{"formula": "BaSrPt2Ge6", "sg": "Amm2", "xc": "LDA", "remark": "doubtful: it includes the strain energy of another functional's geometry", "energy of mixing from BaPtGe3 and SrPtGe3 in the I4mm structure [meV/atom]": 2.206}